At the ωB97M(2)//PBE0-D3(BJ) level, gaseous RuI4 shows an energy of the quintet relative to the singlet of 59.0 kJ/mol and an energy of the triplet above the singlet of 41.1 kJ mol⁻¹.